We ran r²SCAN on cubic CrIrAl2 (Fm-3m, #225) and found that its lowest q = 0 optical phonon frequency ν_opt (minus sign if imaginary) is 175.3 1/cm.
We ran HSE06 on a substitutional Rh impurity at the P site in tetragonal CuPN2 (I-42d, #122) (6.25% Rh substitution) and found that its calculated largest energy gap near the Fermi level is 1.601 eV and its calculated highest occupied to lowest unoccupied eigenvalue gap is 1.570 eV.
We ran r²SCAN on the (11-20) face of C40 vanadium disilicide (P6_222, #180) (5.3 Å thick film) and found that its vacuum work function is 4.37 eV. As measured, VSi2 (P6222) has a work function of 3.2 eV (298 K).
When wurtzite AlN (P63mc) is calculated with r²SCAN, the length of lattice vector a is 3.107 angstrom and the c-axis lattice parameter is 4.979 angstrom. Measurements on it find a = 3.112 Å (wurtzite).
When a neutral Pd vacancy (next to 3 La and 6 Sn) in LaPdSn (P31m) (27-atom cell) is calculated with r²SCAN, the density of electronic states g(E) within roughly 0.4 eV on either side of the Fermi level is 0.438 states/eV per atom.
When the (001) face of rock-salt sodium chloride (5.6 Å thick film) is calculated with PET-OMAD-S (machine-learned potential), the γ_surf is 0.16 J m⁻². Experimentally, it has a surface energy of 0.3 J/m² ((001) face, extrapolated to 0 K, cleavage or contact angle).
We ran LDA on a (10-10) film of Be2Re (about 11 Å thick, with Hf for the outermost Be) and found that its density of electronic states g(E) within roughly 0.2 eV on either side of the Fermi level is 0.498 states/eV per atom.
When a substitutional Li impurity at the Ti site (15-fold site) in hexagonal Ti5Si3 (pentatitanium trisilicide) (P6_3/mcm, #193) (on 1 of 20 sublattice sites) is calculated with mBEEF (remark: doubtful: it includes the strain energy of another functional's geometry), the energy of substitution is 1.53 eV.
When a substitutional Ge impurity at the As site in tetragonal BaCu6As2 (P4/mmm, #123) (12.5% Ge substitution) is calculated with HSE06, the density of electronic states g(E) within roughly 0.4 eV on either side of the Fermi level is 0.201 states/eV per atom.
We ran mBEEF on a neutral Ga vacancy (site 3 of 3) in orthorhombic ordered Ga0.75Al0.25As0.875Sb0.125 (Pmm2, #25) (32-atom host supercell, chemical potentials taken from the elemental phases) (remark: doubtful: it includes the strain energy of another functional's geometry) and found that its E_f is 3.45 eV.
When a substitutional Ti impurity at the Nb site (next to 8 Mo and 6 Nb) in trigonal Nb4Mo5 (P-3m1, #164) (on 1 of 16 sublattice sites) is calculated with MACE-MPA-0 (machine-learned potential), the energy of substitution is -0.04 eV.
When the (010) face of orthorhombic Cs2CaClI3 (Immm, #71) (9.1 Å thick film) is calculated with r2SCAN+D3(BJ) (remark: doubtful: it includes the strain energy of another functional's geometry), the γ_surf is 0.21 J m⁻².
We ran PBEsol+DMFT on the (100) surface of FeIr2 (C2/m) (14.0 Å film) (remark: not the ground state) and found that its largest lasting magnetic moment of any d shell in the paramagnetic regime is 1.513 Bohr magnetons, its largest equal-time local magnetic moment of any d shell is 2.275 Bohr magnetons and its quasiparticle mass enhancement is 2.142.
We ran r2SCAN+SOC on orthorhombic YbCuPbSe3 (Cmcm, #63) and found that its density of electronic states g(E) within roughly 0.4 eV on either side of the Fermi level is 1.787 states/eV per atom.
When a substitutional W impurity at the Si site in orthorhombic silicon disulfide (on 1 of 16 sublattice sites) is calculated with r²SCAN, the calculated largest energy gap near the Fermi level is 1.629 eV and the calculated highest occupied to lowest unoccupied eigenvalue gap is 0.620 eV.
When the (100) surface of Ca2IrPdZn (Imm2) (4.2 Å film) is calculated with r2SCAN-L, the vacuum work function is 3.21 eV.
We ran HSE06 on tetragonal ordered Li2RhAl0.5Ga0.5 (P-4m2, #115) and found that its calculated band-gap energy is 0.00 eV.
When the (010) face of orthorhombic RhPd5 (Cmmm, #65) (17.4 Å thick film) is calculated with optB88-vdW, the calculated band-gap energy is 0.00 eV.
When a substitutional Li impurity at the Zn site in chalcopyrite zinc silicon nitride (on 1 of 8 sublattice sites) is calculated with r2SCANh, the calculated largest energy gap near the Fermi level is 4.043 eV, the calculated highest occupied to lowest unoccupied eigenvalue gap is 0.000 eV, the net magnetic moment of the simulation cell (spin only) is 1 Bohr magnetons and the maximum site-projected spin moment is 0.162 Bohr magnetons.
We ran WC on a neutral Sb interstitial in tetragonal ordered SrAg2Sb0.5As1.5 (P-4m2, #115) (30-atom simulation cell) and found that its density of electronic states g(E) within roughly 0.4 eV on either side of the Fermi level is 0.237 states/eV per atom.
We ran PBEsol on the (110) face of tetragonal Ti2MoCu (P4/mmm, #123) (6.7 Å thick film) and found that its vacuum work function is 4.48 eV.
We ran r2SCAN+D3(BJ)-ATM on the (010) face of monoclinic Ti3VC2N2 (Cm, #8) (5.9 Å thick film) and found that its vacuum work function is 3.69 eV.
We ran SevenNet-0 (machine-learned potential) on a neutral Sb vacancy in orthorhombic ordered LaAs0.8Sb0.2 (Immm, #71) (50-atom host supercell, chemical potentials taken from the elemental phases) and found that its E_f is 2.11 eV.
When the (010) face of monoclinic Y2CrMnO6 (P2_1/c, #14) (5.6 Å thick film) is calculated with PBEsol (remark: not the ground state), the maximum site-projected spin moment is 3.120 Bohr magnetons.
When the (110) face of monoclinic PtPd8As2 (C2/m, #12) (11.5 Å thick film) is calculated with HSE06 (remark: doubtful: it includes the strain energy of another functional's geometry), the γ_surf is 1.27 J m⁻².
We ran BLYP+D3 on tetragonal NaMg2AlSe4 (I-42m, #121) (remark: doubtful: it includes the strain energy of another functional's geometry) and found that its formation energy per atom is -1.48 eV/atom.
When a neutral W-on-Ta antisite defect (6-fold site) in triclinic TaWS3Te (P1, #1) (24-atom simulation cell) is calculated with LDA, the density of electronic states g(E) within roughly 0.4 eV on either side of the Fermi level is 0.390 states/eV per atom.
We ran PET-OMat-S (machine-learned potential) on a substitutional Sb impurity at the Nb site in a sheet of HfNb2Se6 (on 1 of 6 sublattice sites) and found that its energy of substitution is 2.04 eV.
We ran HSE06 on a substitutional Sb impurity at the Nb site (next to 4 C and 2 N) in monoclinic Ti3NbC2N2 (Pm, #6) (on 1 of 4 sublattice sites) and found that its density of electronic states g(E) within roughly 0.4 eV on either side of the Fermi level is 0.282 states/eV per atom.
We ran HSE06 on tetragonal ordered In0.5Ga0.5S (I4/mcm, #140) and found that its density of electronic states g(E) within roughly 0.4 eV on either side of the Fermi level is 0.069 states/eV per atom.
We ran PBEsol on a substitutional P impurity at the N site (next to 4 Hf and 2 Zr) in tetragonal Hf2Zr2NbN5 (I4mm, #107) (on 1 of 25 sublattice sites) (remark: doubtful: two programs disagree under PBEsol) and found that its energy of substitution is 3.55 eV.
We ran HSE06 on monoclinic ordered Sn1.5SiGe0.5N4 (Cm, #8) and found that its calculated band-gap energy is 2.47 eV.